BaU4O12 (space group Im-3m) | r²SCAN | magnetic moment 0.00 μB per atom
ordered K0.75Li0.25I (space group #160) | r²SCAN+rVV10 | magnetic moment 0.00 μB per atom
K2NiF4-type Sr2CoO4 | r²SCAN (remark: the magnetic order is undecided) | magnetic moment 0.29 μB per atom
NaLiBa2Sb2 (space group #51) | r²SCAN+rVV10 | magnetic moment 0.00 μB per atom
ordered AgTe0.5S1.5 (space group #9) | r²SCAN+rVV10 | magnetic moment 0.00 μB per atom
Tl2Sr2U3O12 (space group #166) | r²SCAN | magnetic moment 0.00 μB per atom
Na2SrSbH (space group #127) | r²SCAN+rVV10 | magnetic moment 0.00 μB per atom
LiRu2Si (space group #225) | r²SCAN | magnetic moment 0.00 μB per atom
B2 YIn (space group Pm-3m) | r²SCAN | magnetic moment 0.00 μB per atom
KAuCl3 (space group #87) | r²SCAN+rVV10 | magnetic moment 0.00 μB per atom
Li4OsH6 (space group #167) | r²SCAN | magnetic moment 0.00 μB per atom
ScMgZr2 (space group #225) | r²SCAN | magnetic moment 0.00 μB per atom
Sc3AsSe2Cl2 (space group #71) | HSE06+D3 | magnetic moment 0.00 μB per atom
Ga4Sb2O9 (space group #165) | r²SCAN | magnetic moment 0.00 μB per atom
BaMnSn (space group #129) | r²SCAN+rVV10 | magnetic moment 0.00 μB per atom
AlSi3As (space group #9) | PBE | magnetic moment 0.00 μB per atom
K3MgIrH6 (space group #166) | r²SCAN | magnetic moment 0.15 μB per atom
Ho2CuSb4 (space group #137) | r²SCAN+rVV10 (remark: 4f moments left out) | magnetic moment 0.00 μB per atom
Cs2CdTe2 (space group #55) | r²SCAN+rVV10 | magnetic moment 0.00 μB per atom
CuHgSCl (space group #51) | r²SCAN+rVV10 | magnetic moment 0.00 μB per atom
Nb3B4 (space group #71) | r²SCAN | magnetic moment 0.00 μB per atom
PdZrCl6 (space group #15) | r²SCAN+rVV10 | magnetic moment 0.00 μB per atom
Ca3In (space group #221) | r²SCAN | magnetic moment 0.20 μB per atom
PtZn6Ge (space group Fm-3m) | PBEsol | magnetic moment 0.00 μB per atom
Hf2SiO6 (space group #44) | r²SCAN | magnetic moment 0.00 μB per atom
MgNb2B4 (space group #71) | r²SCAN | magnetic moment 0.00 μB per atom
Hg3Nb2O2F8 (space group #8) | r²SCAN+rVV10 | magnetic moment 0.00 μB per atom
LuVOs (space group Imma) | r²SCAN | magnetic moment 0.00 μB per atom
Ba2Pb (space group #139) | r²SCAN+rVV10 | magnetic moment 0.00 μB per atom
Ni3Ga2Si (space group #191) | r²SCAN | magnetic moment 0.00 μB per atom
MoO3·H2O (space group #4) | r²SCAN+rVV10 | magnetic moment 0.00 μB per atom
Hf(CN2)2 (space group #15) | r²SCAN+rVV10 | magnetic moment 0.00 μB per atom